First-principles data

Formula	Case	Functional	Remark	Stable defect charge at E<sub>F</sub> − E<sub>V</sub> = 0, with E<sub>V</sub> that of Si [e]	Equilibrium defect charge for the Fermi level at E<sub>C</sub> of Si [e]
a Si vacancy near the interface of SiO2 on Si(111)	1.9 Å into the Si from interface 1, at a site bonded to 4 Si	TASK	one site in one model; shallow levels aren't counted; a nearby site is lower; a lower state of another sort isn't counted; the carrier is trapped on other atoms nearby	0.00	-2